DFT results

α-Al2O3 [R-3c], La on Al's site next to a vacancy of O, net spin 0 μB at charge 0 and 1 μB at charge -1; DFT-r2SCAN (remark: such barriers missed their lab check, and real ones can be far lower); E_b,n (classical, CC diagram, q = 0 before capture): 0.01 eV; Marcus barrier for electron capture in charge state 0: 0.01 eV